We ran r²SCAN on neutral H at an interstitial site (H$_{i}$) in Ge$_{9}$C (space group Cm) (30 atoms/cell) and found that its density of states within about 0.4 eV of the Fermi level is 0.110 states/eV per atom. When the (110) surface of V4MoIr5 (space group P4/mmm) (7.7 Å film) is calculated with r2SCAN+SOC, the work function is 4.87 eV. We ran r2SCANh on a neutral missing Sc atom (VSc) in SrSc$_{2}$O$_{4}$ (space group Fd$\bar{3}$m) (56 atoms/cell) (remark: doubtful) and found that its net spin moment of the cell is 3 μB. When In substituting for Mg (site 1 of 3) in MgTe (space group R3m) (1 in 21) is calculated with GGA-PBEsol (remark: doubtful: the moment doesn't fit the electron count, so bands are partly filled on this k-mesh), the net spin moment of the cell is 0.750 μB and the largest spin moment on one atom is 0.177 μB. We ran HSE12 on Nb$_{9}$Te$_{16}$Se$_{2}$ (space group Cm) (dopant pair: middle) (remark: doubtful: it includes the strain energy of another functional's geometry) and found that its interaction energy of the pair (negative for attraction) is 0.257 eV. When a neutral missing O atom (VO) (site 1 of 4) in ordered Sn$_{0.25}$Si$_{0.75}$O$_{2}$ (space group C2) (pure-element reservoirs, 24-atom supercell) is calculated with r2SCAN+rVV10 (remark: doubtful: it includes the strain energy of another functional's geometry), the defect formation energy is 5.51 eV. When a neutral Hg vacancy (site 1 of 2) in Hg2Zn5S6Te (space group R3m) (42-atom cell) is calculated with r²SCAN (remark: doubtful: the moment doesn't fit the electron count, so bands are partly filled on this k-mesh), the computed widest gap near the Fermi level is 0.861 eV and the computed gap between filled and empty levels is 0.000 eV. When a Sb-for-Se substitution (SbSe) in CdAl$_{4}$P$_{4}$Se (space group R3m) (1/4 substitution) is calculated with HSE (remark: doubtful: a missing or small moment may come from starting with too little spin, or none), the computed widest gap near the Fermi level is 0.979 eV, the net spin moment of the cell is 0.000 μB and the largest spin moment on one atom is 0.000 μB. We ran HSE on a neutral Te vacancy (site 2 of 2) in Y6Si2SbTe3 (space group P-1) (36-atom cell, from the pure elements) (remark: doubtful: it includes the strain energy of another functional's geometry) and found that its defect formation energy is 4.27 eV. When VTiTaO6 (space group P42nm) is calculated with LDA+U, the largest spin moment on one atom is 1.811 μB. When the SrRhZn(100) surface (space group P4/nmm) (9.0 Å slab) is calculated with HSE (remark: doubtful: it includes the strain energy of another functional's geometry), the surface energy is 0.85 J/m². When Hf$_{4}$Mn$_{2}$FeCo$_{5}$ (space group C2/m) is calculated with GGA-PBEsol, the mean distance from Co to its 6 nearest neighbours is 2.426 Å and the mean distance from Fe to its 6 nearest neighbours is 2.413 Å. We ran LDA on the LaIrAl$_{2}$(11$\bar{2}$0) surface (space group R3m) (4.4 Å slab) and found that its density of states within about 0.2 eV of the Fermi level is 0.809 states/eV per atom. When neutral Li at an interstitial site (Li$_{i}$) in In$_{3}$GaAl$_{3}$P$_{7}$ (space group Imm2) (pure-element reservoirs, 28-atom supercell) is calculated with rev-vdW-DF2 (remark: doubtful: it includes the strain energy of another functional's geometry), the defect formation energy is 0.55 eV. When the neutral P self-interstitial (P$_{i}$) in Sc$_{8}$P$_{3}$Te$_{3}$S (space group R$\bar{3}$m) (pure-element reservoirs, 30-atom supercell) is calculated with GGA-PBEsol, the defect formation energy is -3.42 eV. We ran r²SCAN on a neutral missing Zn atom (VZn) (4-fold site) in Ca$_{2}$Pt$_{4}$Zn$_{3}$Ga (space group P$\bar{4}$m2) (30 atoms/cell) and found that its density of states within about 0.4 eV of the Fermi level is 0.305 states/eV per atom. When a Sb-for-Te substitution (SbTe) (site 5 of 5) in Zr$_{4}$SnSe$_{5}$Te$_{5}$ (space group P3m1) (1/15 substitution) is calculated with r²SCAN (remark: doubtful: it includes the strain energy of another functional's geometry), the substitution energy is 1.73 eV. We ran rev-vdW-DF2 on the PdAu$_{2}$Sn$_{2}$(001) surface (space group C2/c) (13.1 Å slab) (remark: doubtful: it includes the strain energy of another functional's geometry) and found that its surface energy is 0.92 J/m². We ran r2SCAN-L on a Nb-for-W substitution (Nb$_{W}$) in V$_{3}$W (space group P4/mmm) (1/8 substitution) and found that its density of states within about 0.4 eV of the Fermi level is 1.396 states/eV per atom. When the YInO$_{3}$(001) surface (space group Pnma) (8.2 Å slab) is calculated with r²SCAN, the ionization potential is 6.11 eV. When a neutral missing Pt atom (VPt) (5-fold site) in Sr$_{2}$Pt$_{3}$AuGe$_{4}$ (space group P$\bar{4}$m2) (pure-element reservoirs, 30-atom supercell) is calculated with PET-OMAD-S (machine-learned potential), the defect formation energy is 2.16 eV. We ran HISS on the AuAg$_{3}$In$_{8}$(111) surface (space group Pm$\bar{3}$m) (11.4 Å slab) (remark: doubtful: it includes the strain energy of another functional's geometry) and found that its surface energy is 0.59 J/m². We ran r²SCAN on the Ti$_{3}$WNi$_{2}$(110) surface (space group P4/mmm) (4.4 Å slab) and found that its computed band gap is 0.00 eV. We ran PBE0 on a neutral missing In atom (VIn) (site 1 of 4) in In$_{4}$Al$_{3}$Sb$_{7}$ (space group Cm) (42 atoms/cell) (remark: doubtful) and found that its net spin moment of the cell is 1 μB.